DFT results

With PW91, we obtain for a (11-20)-oriented surface of PbSn4S3Te2 in R3m (4.3 Å thick) an electron affinity (EA) of 3.38 eV.

Calculations on the (110) surface of Fe4Ni3 in C2/m (7.9 Å film) with RPBE yield a total magnetic moment per atom of 1.84 μ_B/atom.

Calculations on V_Hf^{×} in CuCoHf2 in P4/mmm (relative to the pure elements, supercell of 32 atoms) with DFT-r2SCAN (remark: doubtful: it includes the strain energy of another functional's geometry) yield an energy of formation of 1.79 eV.

Calculations on the (0001) surface of hcp Cu in P63/mmc (6.2 Å film) with DFT-r2SCAN (remark: doubtful) yield a N(E) within ~0.2 eV of EF of 0.343 states/eV per atom.